We ran HSE12 on GeTiO4 (Cc, #9) (biaxial ε_∥ = +2%, (100) plane) and found that its wavenumber of the lowest-lying optical phonon at the Brillouin zone centre (negative if imaginary) is 19.83 cm⁻¹.
When YPd2Al (P63/mmc) (at 6 GPa) is calculated with HSE12, the wavenumber of the lowest-lying optical phonon at the Brillouin zone centre (negative if imaginary) is 80.26 cm⁻¹.
When Ag2HgSiSe2Te2 (Fmm2, #42) is calculated with PET-OMAD-S (machine-learned potential), the wavenumber of the lowest-lying optical phonon at the Brillouin zone centre (negative if imaginary) is 15.81 cm⁻¹.
When beryllium zinc sulfide (BeZn3S4) (R3m, #160) ([1-100] axis strained uniaxially by +1.6%) is calculated with DFT (r2SCAN), the wavenumber of the lowest-lying optical phonon at the Brillouin zone centre (negative if imaginary) is 60.50 cm⁻¹, the average ε_∞ is 5.294 and the static refractive index n(0) averaged over directions is 2.301.
When intermetallic Ti4AuAg (P4/mmm, #123) is calculated with MACE-MPA-0 (machine-learned potential), the wavenumber of the lowest-lying optical phonon at the Brillouin zone centre (negative if imaginary) is 64.51 cm⁻¹.
We ran DFT (PBEsol) on Na3TeF (Pm-3m) (at 6 GPa) and found that its wavenumber of the lowest-lying optical phonon at the Brillouin zone centre (negative if imaginary) is 137.1 cm⁻¹, its average ε_∞ is 4.159, its static refractive index n(0) averaged over directions is 2.039 and its refractive index difference n_e − n_o is 0.000.
We ran DFT (LDA) on CsCl-type FeV (biaxial ε_∥ = -1%, (001) plane) and found that its wavenumber of the lowest-lying optical phonon at the Brillouin zone centre (negative if imaginary) is 193.7 cm⁻¹.
We ran PET-OMAD-S (machine-learned potential) on Y2SiS (P4/mmm, #123) (constrained to the Y2SiSe lattice) and found that its wavenumber of the lowest-lying optical phonon at the Brillouin zone centre (negative if imaginary) is 103.8 cm⁻¹.